Calculations on rhombohedral Na4BeP2 (R-3m, rhombohedral) with DFT-r2SCAN yield a 3p-projected electron count per P site in the occupied bands of 4.5 and a normalized first moment of the occupied P 3p projected density of states about the VBM of -1.35 eV. Calculations on orthorhombic BiPtTe (Pmn21, orthorhombic) with r2SCAN+rVV10 yield a 5s-projected electron count per Te site in the occupied bands of 1.9, an occupied Te 5s band center relative to the Fermi level of -12.11 eV, a 5p-projected electron count per Te site in the occupied bands of 4.2 and an occupied Te 5p band center relative to the Fermi level of -3.95 eV. With r2SCAN+U, we obtain for trigonal PbAcPuO6 (P-31c, trigonal) a 6s-projected electron count per Pb site in the occupied bands of 1.8, a normalized first moment of the occupied Pb 6s projected density of states about the VBM of -5.74 eV, a 6p-projected electron count per Pb site in the occupied bands of 0.8, a normalized first moment of the occupied Pb 6p projected density of states about the VBM of -3.08 eV, a 6d-projected electron count per Ac site in the occupied bands of 1.0 and a normalized first moment of the occupied Ac 6d projected density of states about the VBM of -2.69 eV. With r2SCAN+rVV10, we obtain for Tl2TiBrCl5 (I4mm) a 3p-projected electron count per Cl site in the occupied bands of 5.4 and a normalized first moment of the occupied Cl 3p projected density of states about the VBM of -1.98 eV. With r2SCAN+U, we obtain for rhombohedral NaFe3Al6Si6O21(BO3)3F (R3m, rhombohedral) a 2p-projected electron count per B site in the occupied bands of 1.0, a normalized first moment of the occupied B 2p projected density of states about the VBM of -5.10 eV, a 2p-projected electron count per O site in the occupied bands of 5.1, a normalized first moment of the occupied O 2p projected density of states about the VBM of -3.24 eV, a 2p-projected electron count per F site in the occupied bands of 5.7 and a normalized first moment of the occupied F 2p projected density of states about the VBM of -3.95 eV. With DFT-r2SCAN, we obtain for orthorhombic Sc8Ru2Al (Imm2, orthorhombic) a 3d-projected electron count per Sc site in the occupied bands of 1.8, an occupied Sc 3d band center relative to the Fermi level of -1.46 eV, a 4d-projected electron count per Ru site in the occupied bands of 7.5, an occupied Ru 4d band center relative to the Fermi level of -2.13 eV, a 3p-projected electron count per Al site in the occupied bands of 2.9 and an occupied Al 3p band center relative to the Fermi level of -2.03 eV. With r2SCAN+rVV10, we obtain for monoclinic Rb4H2IBr (P2/m, monoclinic) a 4p-projected electron count per Rb site in the occupied bands of 6.0, a normalized first moment of the occupied Rb 4p projected density of states about the VBM of -10.40 eV, a 1s-projected electron count per H site in the occupied bands of 1.6, a normalized first moment of the occupied H 1s projected density of states about the VBM of -0.22 eV, a 5p-projected electron count per I site in the occupied bands of 5.7 and a normalized first moment of the occupied I 5p projected density of states about the VBM of -1.50 eV. With r2SCAN+U, we obtain for Mg30CoTiO32 (P4/mmm) a 3d-projected electron count per Co site in the occupied bands of 7.9, a normalized first moment of the occupied Co 3d projected density of states about the VBM of -0.81 eV, a 3d-projected electron count per Ti site in the occupied bands of 2.2, a normalized first moment of the occupied Ti 3d projected density of states about the VBM of -3.93 eV, a 2p-projected electron count per O site in the occupied bands of 5.5 and a normalized first moment of the occupied O 2p projected density of states about the VBM of -5.11 eV. With DFT-r2SCAN, we obtain for orthorhombic Ce2Pd3Ge5 (Ibam, orthorhombic) a 4s-projected electron count per Ge site in the occupied bands of 1.4, an occupied Ge 4s band center relative to the Fermi level of -8.90 eV, a 4p-projected electron count per Ge site in the occupied bands of 2.7 and an occupied Ge 4p band center relative to the Fermi level of -3.46 eV. With r2SCAN+rVV10, we obtain for Tl3AsPo3 (R3m) a 6s-projected electron count per Tl site in the occupied bands of 1.9, an occupied Tl 6s band center relative to the Fermi level of -5.45 eV, a 6p-projected electron count per Tl site in the occupied bands of 1.2, a 4s-projected electron count per As site in the occupied bands of 1.8, an occupied As 4s band center relative to the Fermi level of -11.06 eV and a 4p-projected electron count per As site in the occupied bands of 3.2. Calculations on CrFe3Ni12 (P4/mmm) with DFT-r2SCAN yield a 3d-projected electron count per Cr site in the occupied bands of 5.2, an occupied Cr 3d band center relative to the Fermi level of -1.87 eV, a 3d-projected electron count per Fe site in the occupied bands of 6.6, an occupied Fe 3d band center relative to the Fermi level of -3.79 eV, a 3d-projected electron count per Ni site in the occupied bands of 8.8 and an occupied Ni 3d band center relative to the Fermi level of -2.42 eV. With DFT-r2SCAN, we obtain for orthorhombic InGa6Sn (Amm2, orthorhombic) a 5s-projected electron count per In site in the occupied bands of 1.1, an occupied In 5s band center relative to the Fermi level of -4.94 eV, a 5p-projected electron count per In site in the occupied bands of 1.7, an occupied In 5p band center relative to the Fermi level of -4.25 eV, a 4s-projected electron count per Ga site in the occupied bands of 1.2 and an occupied Ga 4s band center relative to the Fermi level of -5.55 eV.